Calculated properties

Q: What does r2SCAN shifted to the HSE06 gap give for Cs3MoO8Re in R3m?
A: The refractive index extrapolated to infinite wavelength is 1.78, the ion-clamped dielectric constant is 3.17, the 589 nm refractive index is 1.81, the optical birefringence (λ → ∞) is 0.002, the birefringence (λ = 589 nm) is 0.003 and the Abbe number (νd) is 36.

Task: estimate the r2SCAN+rVV10 result for BiGa2La in P4/mmm.
Answer: electronic DOS at the Fermi energy 0.31 per eV per atom

Q: What does r2SCAN meta-GGA give for Ti3Pt5 in Fmmm?
A: The closest Ti–Pt contact distance is 2.66 Å.

Task: estimate the r2SCAN+rVV10 result for AuBaP in Cmcm.
Answer: Ba 5p orbital occupancy per atom 6.0, Ba 5p-band center vs. EF (occupied states) -13.87 eV, Au 5d orbital occupancy per atom 9.7, Au 5d-band center vs. EF (occupied states) -4.83 eV, P 3p orbital occupancy per atom 4.5 and P 3p-band center vs. EF (occupied states) -2.63 eV

Task: estimate the r2SCAN+U result for Mg30O32SrTi in P4/mmm.
Answer: closest Mg–O contact distance 1.96 Å, closest Ti–O contact distance 2.14 Å and closest Sr–O contact distance 2.30 Å

Task: estimate the r2SCAN meta-GGA result for Hf2MnNi9 in P4/mmm.
Answer: DOS at EF with SOC 0.39 per eV per atom and cohesive energy with SOC 5.06 eV per atom

Task: estimate the r2SCAN meta-GGA result for CaGdLiS3 in C2/m.
Answer: average Bader charge of Li 0.89 e, average Bader charge of Ca 1.55 e, average Bader charge of Gd 1.91 e and average Bader charge of S -1.45 e

Task: estimate the r2SCAN+rVV10 result for Bi2In3Mg4 in P-1.
Answer: cell volume per atom 24.9 Å^3/atom

Task: estimate the r2SCAN meta-GGA result for CuNiTi2 in Pmm2.
Answer: average Bader charge of Ti 1.23 e, average Bader charge of Ni -1.31 e and average Bader charge of Cu -1.15 e

Task: estimate the r2SCAN meta-GGA result for Nb14PdTa in Cmmm.
Answer: CIELAB lightness L* 83, a* coordinate in CIELAB color space 2, CIE 1976 b* coordinate 6 and CIELAB chroma C* 6

Task: estimate the r2SCAN+U result for O3SrV in P-1.
Answer: elastic stiffness constant C11 155 GPa, elastic stiffness constant C12 39.6 GPa, elastic stiffness constant C13 55.3 GPa, elastic stiffness constant C22 106 GPa, elastic stiffness constant C23 61.3 GPa and elastic stiffness constant C33 109 GPa

Task: estimate the r2SCAN meta-GGA result for Ca4InRh in C2/c (remark: elastically unstable).
Answer: elastic stiffness constant C46 4.1 GPa

Task: estimate the r2SCAN meta-GGA result for RhSbSe3 in Pnma.
Answer: effective electron mass in the c direction 0.50 m0, electron effective mass along a 0.66 m0 and me*[010] 0.82 m0

Q: What does r2SCAN meta-GGA give for BrF8K2 in C2/m?
A: The ΔHf is -1.66 eV per atom.

Task: estimate the r2SCAN meta-GGA result for La3Pd4Zn4 in C2/m.
Answer: ΔHf -0.68 eV per atom

Task: estimate the r2SCAN+rVV10 result for Ba2La2OSb2 in I4/mmm.
Answer: local magnetic moment on La 0.03 μB